First-principles data

When oxygen vacancy in amorphous Ga–Zn–O (Ga:Zn = 1:1) (model 7 (162 atoms/cell)) is calculated with DFT-r2SCAN (remark: a learned potential made the glass; not checked against measurements), the average site energy over all O sites, referenced to the lowest-energy configuration found, q = +2, local relaxation only is 1.93 eV and the σE over all O sites (q = +2, each only locally relaxed) is 0.71 eV.
When a-In-Ga-Zn-O (In:Ga:Zn = 5:1:3) containing an H_i defect (model 5 (168 atoms/cell)) is calculated with DFT-r2SCAN (remark: a learned potential made the glass; not checked against measurements), the E_mean over all O sites − E_min (lowest found), charge state +1 is 1.17 eV and the energy standard deviation across all O sites, charge +1 is 0.39 eV.
When a-In-Ga-Zn-O (In:Ga:Zn = 3:1:1) containing an H_i defect (model 2 (168 atoms/cell)) is calculated with DFT-r2SCAN (remark: a learned potential made the glass; not checked against measurements), the E_mean over all O sites − E_min (lowest found), charge state +1 is 0.90 eV and the energy standard deviation across all O sites, charge +1 is 0.40 eV.
We ran DFT-r2SCAN on oxygen vacancy in amorphous In–Ga–O (In:Ga = 1:5) (model 4 (180 atoms/cell)) (remark: a learned potential made the glass; not checked against measurements) and found that its average site energy over all O sites, referenced to the lowest-energy configuration found, q = +2, local relaxation only is 1.61 eV and its σE over all O sites (q = +2, each only locally relaxed) is 0.83 eV.
We ran DFT-r2SCAN on oxygen vacancy in amorphous Ga–Zn–O (Ga:Zn = 1:2) (model 7 (156 atoms/cell)) (remark: a learned potential made the glass; not checked against measurements) and found that its average site energy over all O sites, referenced to the lowest-energy configuration found, q = +2, local relaxation only is 1.81 eV and its σE over all O sites (q = +2, each only locally relaxed) is 0.87 eV.
When V_O defect in amorphous InGaZnO4 with a low density of 5.53 g/cm³ (model 4 (168 atoms/cell)) is calculated with DFT-r2SCAN (remark: a learned potential made the glass; not checked against measurements), the average site energy over all O sites, referenced to the lowest-energy configuration found, q = +2, local relaxation only is 1.45 eV and the σE over all O sites (q = +2, each only locally relaxed) is 0.72 eV.
We ran DFT-r2SCAN on O-vacancy defect in a-In-Ga-Zn-O of metal composition In:Ga:Zn = 4:1:1 (atomic) (model 4 (174 atoms/cell)) (remark: a learned potential made the glass; not checked against measurements) and found that its average site energy over all O sites, referenced to the lowest-energy configuration found, q = +2, local relaxation only is 1.54 eV and its σE over all O sites (q = +2, each only locally relaxed) is 0.70 eV.
We ran DFT-r2SCAN on an O vacancy in amorphous In-Zn oxide (In:Zn = 1:5) (150-atom sample no. 4) (remark: a learned potential made the glass; not checked against measurements) and found that its average site energy over all O sites, referenced to the lowest-energy configuration found, q = +2, local relaxation only is 1.51 eV and its σE over all O sites (q = +2, each only locally relaxed) is 0.60 eV.
When an O vacancy in amorphous In-Zn oxide (In:Zn = 1:2) (156-atom sample no. 2) is calculated with DFT-r2SCAN (remark: a learned potential made the glass; not checked against measurements), the average site energy over all O sites, referenced to the lowest-energy configuration found, q = +2, local relaxation only is 1.43 eV and the σE over all O sites (q = +2, each only locally relaxed) is 0.58 eV.
We ran DFT-r2SCAN on O vacancy in a-In2O3 (model 2 (180 atoms/cell)) (remark: a learned potential made the glass; not checked against measurements) and found that its average site energy over all O sites, referenced to the lowest-energy configuration found, q = +2, local relaxation only is 1.21 eV and its σE over all O sites (q = +2, each only locally relaxed) is 0.60 eV.
When interstitial H in amorphous In-Ga oxide (In:Ga = 1:2) (180-atom sample no. 3) is calculated with DFT-r2SCAN (remark: a learned potential made the glass; not checked against measurements), the E_mean over all O sites − E_min (lowest found), charge state +1 is 0.82 eV and the energy standard deviation across all O sites, charge +1 is 0.40 eV.
We ran DFT-r2SCAN on an O vacancy in amorphous In-Ga-Zn oxide (In:Ga:Zn = 1:1:2) (162-atom sample no. 3) (remark: a learned potential made the glass; not checked against measurements) and found that its average site energy over all O sites, referenced to the lowest-energy configuration found, q = +2, local relaxation only is 1.69 eV and its σE over all O sites (q = +2, each only locally relaxed) is 0.65 eV.